With r²SCAN+rVV10, we obtain for Ba3Al3As5 (space group #167) an electron effective mass of 3.90 m_e.
With r²SCAN+rVV10, we obtain for Cs2LiGaAs2 (space group #72) an electron effective mass of 0.62 m_e.
Calculations on ordered Rb0.5Li0.5AcS2 (space group #63) with r²SCAN+rVV10 yield an electron effective mass of 0.67 m_e.
With r²SCAN+U, we obtain for FeBrO2 (space group #13) an electron effective mass of 2.20 m_e.